Computed values

According to HSE06 (partly with r²SCAN force constants) + T-matrix and Boltzmann transport, C on Zr's site in monoclinic ZrO2 [P21/c] (neutral, C relaxed off the site, like an interstitial beside a vacancy, 1e20 defects/cm³, 300 K, relaxation-time approximation) (remark: the same calculation in r2SCAN missed its lab check; the host's anharmonic force constants fit less well than usual) has a phonon mean free path Λ corresponding to a normalized cumulative thermal conductivity of 50% of 21 nm.